Simulation summary

r2SCAN run on zinc-blende GaAs in F-43m, Si on As's site next to Te on As's site, charge 0 (remark: such values missed their lab check; one k-point can split like atoms by about 0.3 eV) finished: average change in arsenic 3d binding energy from its perfect-crystal value for 2 atoms 4.5 Å from the defect center (initial-state approximation) = -0.08 eV, average change in arsenic 3d binding energy from its perfect-crystal value for 4 atoms 5.3 Å from the defect center (initial-state approximation) = -0.10 eV, initial-state shift in As 3d core-electron binding energy (ΔCEBE) from its perfect-crystal value, for a single atom 6.0 Å from the defect center = -0.12 eV